Calculated properties

With GW (G₀W₀@r2SCAN), we obtain for AgCdInS3 [Cm] a calculated energy band gap of 1.50 eV.

Calculations on BiCrSbO6 [P4_2nm, no. 102] with r2SCAN+U yield a Bi RMS displacement per axis at 298 K of 0.066 Å, a Cr RMS displacement per axis at 298 K of 0.059 Å, a Sb RMS displacement per axis at 298 K of 0.056 Å and an O RMS displacement per axis at 298 K of 0.083 Å.

With r2SCAN meta-GGA, we obtain for Au-197 Mossbauer data on SrMg3Au [P2_1/m, no. 11] an electric quadrupole splitting at the gold nucleus of -2.16 mm/s, an EFG V_zz (Au) of -18.5 ×10²¹ V/m² and a η_Q(Au) of 0.81.

With r2SCAN meta-GGA, we obtain for Ir-193 Mossbauer data on NiRh4IrGa2 [P4/mmm, no. 123] an electric quadrupole splitting at the iridium nucleus of -1.17 mm/s, an EFG V_zz (Ir) of -7.56 ×10²¹ V/m² and a η_Q(Ir) of 0.00.

Calculations on ordered Cd0.2Zn0.8Te [P3m1, no. 156] with r2SCAN + spin-orbit coupling yield an undoped thermopower S at 600 K with relaxation time inversely proportional to the DOS of -916 μV K⁻¹ and an undoped thermopower S at 900 K with relaxation time inversely proportional to the DOS of -617 μV K⁻¹.

Calculations on MgBeSn2As4 [I-4, no. 82] with r2SCAN+rVV10 yield a u_rms of Mg along c at 298 K of 0.109 Å, a √⟨u_⊥c²⟩ of Mg at 298 K of 0.111 Å, a u_rms of Be along c at 298 K of 0.107 Å, a √⟨u_⊥c²⟩ of Be at 298 K of 0.109 Å, a u_rms of Sn along c at 298 K of 0.093 Å and a √⟨u_⊥c²⟩ of Sn at 298 K of 0.098 Å.

With r2SCAN+rVV10 and r2SCAN, we obtain for ordered CdTe0.25Se0.75 [R3m, no. 160] a polaron-renormalized hole effective mass of 0.97 m0.

With HSE06 + spin-orbit coupling, we obtain for holes in Ca4LuO(BO3)3 [Cm] a Seebeck coefficient (1e+18 cm⁻³ doping, 600 K) of 768 μV K⁻¹, a Seebeck coefficient (1e+19 cm⁻³ doping, 600 K) of 570 μV K⁻¹, a Seebeck coefficient (1e+20 cm⁻³ doping, 600 K) of 371 μV K⁻¹ and a Seebeck coefficient (1e+21 cm⁻³ doping, 600 K) of 173 μV K⁻¹.

With r2SCAN meta-GGA, we obtain for Au-197 Mossbauer data on Ru3AuAl4 [Pmmm, no. 47] an electric quadrupole splitting at the gold nucleus of 3.67 mm/s, an EFG V_zz (Au) of 34.3 ×10²¹ V/m² and a η_Q(Au) of 0.24.

With r2SCAN meta-GGA, we obtain for TiCoPt [Cmcm, no. 63] a Curie–Weiss temperature of 111 K.

With r2SCAN + spin-orbit coupling, we obtain for BaTiIrO6 [P312, no. 149] a magnetocrystalline anisotropy constant of 4.63 MJ/m³ and a magnetocrystalline anisotropy energy of 3.9 meV per magnetic atom.

Calculations on ZnTe [P6_3mc, no. 186] with r2SCAN+rVV10 yield a u_rms of Zn along c at 298 K of 0.124 Å, a √⟨u_⊥c²⟩ of Zn at 298 K of 0.125 Å, a u_rms of Te along c at 298 K of 0.106 Å and a √⟨u_⊥c²⟩ of Te at 298 K of 0.109 Å.

Calculations on BaFeIrAs2 [I-4m2, no. 119] with r2SCAN meta-GGA yield an EFG V_zz (Ir) of 8.08 ×10²¹ V/m², a η_Q(Ir) of 0.07, an Ir quadrupolar coupling constant C_Q (absolute value) of 160 MHz and a highest pure quadrupole resonance frequency of iridium of 79.8 MHz.

With r2SCAN+rVV10, we obtain for Cs3Au3Bi2 [R-3m, no. 166] an EFG V_zz (Au) of -40.5 ×10²¹ V/m², a η_Q(Au) of 0.20, an Au quadrupolar coupling constant C_Q (absolute value) of 536 MHz and a highest pure quadrupole resonance frequency of gold of 270 MHz.

With r2SCAN+rVV10, we obtain for Cd2Ge2As3P [C2] an rms displacement of As along the a axis at 298 K of 0.105 Å, an rms displacement of As along the b axis at 298 K of 0.097 Å, a u_rms of As along c at 298 K of 0.097 Å, an rms displacement of P along the a axis at 298 K of 0.093 Å, an rms displacement of P along the b axis at 298 K of 0.096 Å and a u_rms of P along c at 298 K of 0.097 Å.

With r2SCAN meta-GGA, we obtain for Na3Cd3OsO8 [R-3m, no. 166] an EFG V_zz (Os) of 14.8 ×10²¹ V/m², a η_Q(Os) of 0.00, an Os quadrupolar coupling constant C_Q (absolute value) of 308 MHz and a highest pure quadrupole resonance frequency of osmium of 154 MHz.

Calculations on a native Ge interstitial in chalcopyrite BeGeP2 (in the growth limit that most favours this defect) with r2SCAN with HSE06 band edges (remark: further charges may be stable) yield a formation energy (charge +4, Fermi level at VBM) of 2.91 eV, a formation energy (charge +3, Fermi level at VBM) of 2.81 eV and a formation energy (charge +2, Fermi level at VBM) of 3.24 eV.

Calculations on Na3Y(CO3)3 [Ama2, no. 40] with r2SCAN meta-GGA yield an rms displacement of C along the a axis at 298 K of 0.092 Å, an rms displacement of C along the b axis at 298 K of 0.091 Å, a u_rms of C along c at 298 K of 0.092 Å, an rms displacement of O along the a axis at 298 K of 0.117 Å, an rms displacement of O along the b axis at 298 K of 0.105 Å and a u_rms of O along c at 298 K of 0.120 Å.

With r2SCAN + spin-orbit coupling, we obtain for FeCoRh4Ga2 [P4/mmm, no. 123] an orbital magnetic moment of iron with spins along c of 0.061 μB, an orbital magnetic moment of rhodium with spins along c of 0.021 μB, an orbital contribution to the Fe magnetic moment with spins oriented along the a axis of 0.059 μB and an orbital contribution to the Rh magnetic moment with spins oriented along the a axis of 0.021 μB.

Calculations on Ba4RhIn [C2/c] with r2SCAN meta-GGA yield an EFG V_zz (Rh) of -8.21 ×10²¹ V/m², a η_Q(Rh) of 0.68, an EFG V_zz (In) of -5.73 ×10²¹ V/m², a η_Q(In) of 0.38, an In quadrupolar coupling constant C_Q (absolute value) of 107 MHz and a highest pure quadrupole resonance frequency of indium of 17.6 MHz.

With r2SCAN+rVV10, we obtain for MgHgTe2 [C2/c] an EFG V_zz (Hg) of -57.3 ×10²¹ V/m² and a η_Q(Hg) of 0.12.

With r2SCAN+rVV10, we obtain for a cubic VRh3(111)/tetragonal NbBO4(110) stack an interface dipole potential step ΔV of -1.35 eV.

With r2SCAN with HSE06 band edges, we obtain for a native O interstitial in Sr3Ga4O9 [P-1, no. 2] (in the growth limit that most favours this defect) (remark: further charges may be stable) a formation energy (charge +2, Fermi level at VBM) of 0.55 eV and a formation energy (charge +1, Fermi level at VBM) of 0.53 eV.

Calculations on Au-197 Mossbauer data on Ti6Nb3Au [P2_1/m, no. 11] with r2SCAN meta-GGA yield an electric quadrupole splitting at the gold nucleus of -1.35 mm/s, an EFG V_zz (Au) of -12.6 ×10²¹ V/m² and a η_Q(Au) of 0.31.